* Au2GeBr6 (space group C2/c): r²SCAN+rVV10 occupation n_5d per Au atom 9.7, DOS-weighted average of E − E_VBM over occupied Au 5d states -3.06 eV, occupation n_4s per Ge atom 1.2, DOS-weighted average of E − E_VBM over occupied Ge 4s states -10.95 eV, occupation n_4p per Ge atom 2.0, occupation n_4p per Br atom 5.3
* RuAcPN (space group P4/nmm): r2SCAN meta-GGA closest P–N contact distance 1.72 Å, closest Ru–P contact distance 2.34 Å, closest Ac–N contact distance 2.62 Å